Computed values

Within PBE, TaWS3Se (P3m1) (remark: doubtful) is found to have a DOS near EF (about ±0.4 eV) of 0.338 states/eV per atom. A two-dimensional (2D) nanosheet of arsenic selenide (P2₁/c) (2 layers) was studied in PBE+D3(BJ), where its reciprocal of the direction-averaged inverse hole effective mass equals 0.358 m_0. O_N in MoHfN₂ (P6̄m2) (1 in 18) was studied in WC (remark: doubtful: it includes the strain energy of another functional's geometry), where its substitution energy E_sub equals -0.70 eV. Within PBE, the fcc nickel (001) surface (15.8 Å film) is found to have a Fermi-level density of states of 1.748 states/eV per atom, a spin polarization P close to the Fermi level of -81.31 % and a highest spin magnetic moment among all atomic sites of 0.771 μB.